First-principles data

According to DFT-r2SCAN, neutral Ti on the W site (Ti(W)) (site 1 of 3) in trigonal W3Ti2Hf3C4 in P3m1 (48-atom cell, from the pure elements) has a formation enthalpy of -2.35 eV.
According to PET-MAD-S 1.6 (machine-learned potential), a neutral In vacancy (V(In)) (next to 1 Au, 3 Pd and 6 Sn) in trigonal Sn3In3Au3Pd in P3m1 (30-atom cell, from the pure elements) has a formation enthalpy of 1.41 eV.
According to DFT-r2SCAN, a neutral Al-on-Zr antisite in Zr2VAl3 in R-3m (24-atom cell, from the pure elements) has a formation enthalpy of 0.83 eV.
According to DFT-PBEsol, a neutral H interstitial in Au2Bi3 in P63/mmc (30-atom cell, Au-rich) has a formation enthalpy of 0.70 eV.
According to DFT-PBEsol, a neutral Rb vacancy (V(Rb)) in tetragonal TaRb2FrTe4 in I-42m (32-atom cell, from the pure elements) has a formation enthalpy of 2.80 eV.
According to DFT-PBEsol, a neutral Sb vacancy (V(Sb)) in triclinic AuSbS2 in P-1 (32-atom cell, from the pure elements) (remark: doubtful: it includes the strain energy of another functional's geometry) has a formation enthalpy of 1.69 eV.
At the DFT (LDA) level, a neutral Cd vacancy (V(Cd)) (site 6 of 6) in monoclinic ZnCd3S4 in Pm (32-atom cell, from the pure elements) (remark: doubtful: it includes the strain energy of another functional's geometry) shows a formation enthalpy of 4.04 eV.
According to vdW-DF2, neutral Se on the Ti site (Se(Ti)) (site 1 of 2) in hexagonal SnTi4C2Se in P-6m2 (32-atom cell, from the pure elements) (remark: doubtful: it includes the strain energy of another functional's geometry) has a formation enthalpy of 6.54 eV.
At the DFT-r2SCAN level, a neutral P vacancy (Vac(P)) in orthorhombic V2HfP in Cmcm (24-atom cell, from the pure elements) shows a formation enthalpy of 5.65 eV.
According to AM05, neutral P on the Cu site (P(Cu)) (site 2 of 2) in triclinic Cu2MgP2O8 in P1 (26-atom cell, from the pure elements) (remark: doubtful: it includes the strain energy of another functional's geometry) has a formation enthalpy of -0.06 eV.
According to DFT-r2SCAN, a neutral O vacancy (V(O)) in tetragonal Sc2K2As2O in I4/mmm (35-atom cell, from the pure elements) has a formation enthalpy of 6.70 eV.
At the DFT-HSE06 level, a neutral Li vacancy (V(Li)) in tetragonal LiO in P42/mnm (32-atom cell, Li-rich) (remark: doubtful: it includes the strain energy of another functional's geometry) shows a formation enthalpy of 4.02 eV.
At the BLYP level, a neutral O vacancy (V(O)) in rhombohedral TaAlPb2O6 in R-3 (40-atom cell, from the pure elements) (remark: doubtful: it includes the strain energy of another functional's geometry) shows a formation enthalpy of 5.62 eV.
At the DFT-PBEsol level, a neutral As vacancy (V(As)) in tetragonal Ga4AsSb3 in P-4m2 (32-atom cell, from the pure elements) shows a formation enthalpy of 2.78 eV.
According to WC, a neutral Ga vacancy in GaAl5P6 in R3 (48-atom cell, from the pure elements) (remark: doubtful: it includes the strain energy of another functional's geometry) has a formation enthalpy of 4.75 eV.
At the DFT-PBEsol level, neutral Sc on the Sn site (Sc(Sn)) in tetragonal SnSc2Mg in P4/mmm (32-atom cell, from the pure elements) shows a formation enthalpy of 2.61 eV.
At the DFT-PBEsol level, a neutral Mn vacancy in Ca2MnSnSe4 in P2/m (32-atom cell, from the pure elements) shows a formation enthalpy of 0.82 eV.
At the r2SCAN+SOC level, a neutral Y vacancy in MgYAg6 in C2/m (32-atom cell, from the pure elements) (remark: doubtful: it includes the strain energy of another functional's geometry) shows a formation enthalpy of 2.23 eV.
According to DFT (LDA), a neutral In vacancy (site 3 of 4) in ScIn4GaN6 in Cm (36-atom cell, from the pure elements) (remark: doubtful: it includes the strain energy of another functional's geometry) has a formation enthalpy of 6.82 eV.
At the r2SCAN+rVV10 level, a neutral Zn vacancy (V(Zn)) (site 1 of 2) in orthorhombic Zn3CdSe4 in Pmm2 (32-atom cell, from the pure elements) shows a formation enthalpy of 3.67 eV.
At the DFT-HSE06 level, a neutral Sr vacancy (V(Sr)) (site 1 of 2) in orthorhombic GaRuSr4O8 in Cmmm (28-atom cell, from the pure elements) (remark: not the ground state; doubtful: it includes the strain energy of another functional's geometry) shows a formation enthalpy of 9.09 eV.
According to optB88-vdW, a neutral Sn interstitial in La3Zn2Sn2 in Immm (35-atom cell, from the pure elements) (remark: doubtful: it includes the strain energy of another functional's geometry) has a formation enthalpy of 0.04 eV.
According to PET-MAD-S 1.6 (machine-learned potential), a neutral C vacancy (V(C)) (site 3 of 5) in monoclinic WTa2Zr2C5 in Cm (30-atom cell, from the pure elements) has a formation enthalpy of 0.89 eV.
At the DFT (LDA) level, a neutral S vacancy (V(S)) (next to 1 Pt and 2 Ti) in monoclinic PtTiS2Se2 in Pm (24-atom cell, from the pure elements) (remark: doubtful: it includes the strain energy of another functional's geometry) shows a formation enthalpy of 1.55 eV.
According to DFT-r2SCAN, a neutral N vacancy (V(N)) in antiperovskite CuCo3N (35-atom cell, from the pure elements) has a formation enthalpy of 0.92 eV.
At the optB88-vdW level, a neutral Sb-on-As antisite in PtSbAs in P213 (48-atom cell, from the pure elements) (remark: doubtful: it includes the strain energy of another functional's geometry) shows a formation enthalpy of 0.65 eV.
At the DFT-r2SCAN level, neutral Au on the Ag site (Au(Ag)) (12-fold site) in orthorhombic In2Ag3Au8 in Cmmm (26-atom cell, from the pure elements) shows a formation enthalpy of 0.05 eV.
According to DFT-r2SCAN, a neutral Cd vacancy (next to 4 Te) in Cd6STe5 in C222 (24-atom cell, from the pure elements) has a formation enthalpy of 2.96 eV.
At the rVV10 level, neutral S on the In site (S(In)) (site 3 of 4) in monoclinic Ga4In4SSe7 in Cm (48-atom cell, from the pure elements) (remark: doubtful: it relaxed to a cell whose proportions differ from the given one's by over 8%) shows a formation enthalpy of 1.88 eV.
At the DFT-PBEsol level, a neutral Sn vacancy (V(Sn)) in tetragonal SnRu2Zr in P4/mmm (32-atom cell, from the pure elements) (remark: doubtful) shows a formation enthalpy of 3.94 eV.
According to DFT (LDA), a neutral As vacancy (V(As)) (site 4 of 4) in monoclinic AlGa2BAs4 in Cm (48-atom cell, from the pure elements) (remark: doubtful: it includes the strain energy of another functional's geometry) has a formation enthalpy of 3.67 eV.
According to BEEF-vdW, a neutral Cd vacancy (V(Cd)) (site 3 of 3) in trigonal ZnCd3S2Te2 in P3m1 (32-atom cell, from the pure elements) (remark: doubtful) has a formation enthalpy of 2.48 eV.